Within HSE06 hybrid DFT, Mn2AuS4 (space group No. 227) is found to have a largest on-site spin moment of 3.737 μB. K substituting for Sr (12-fold site) in Sr6ZnIn (space group C2/m) (1 in 24) was studied in GGA-PBEsol, where its substitution energy equals 0.38 eV. Within GGA-PBEsol, Ir substituting for Ti in LiNbO3-type MgTiO3 (space group R3c) (7.14% Ir) is found to have a total magnetization of the cell of 1 μB and a largest on-site spin moment of 0.482 μB. the YCuSi(11-20) surface (space group No. 187) (film thickness 12.2 Å) was studied in GGA-PBEsol, where its mean density of states in a window of roughly ±0.2 eV centred on EF equals 0.603 states/eV per atom.